DFT results

Q: What does r²SCAN give for the O_C–H complex near the interface between SiO₂ and the polar faces of 4H-SiC (in the 4H-SiC, 4.2 Å away from interface 1 with SiO₂, Si face (0001)) (remark: one site in one model; the same calculation in HSE06 missed its lab check)?
A: The ε(+1/0) − E_VBM, 4H-SiC is 2.33 eV and the ε(0/-1) − E_VBM, 4H-SiC is 2.51 eV.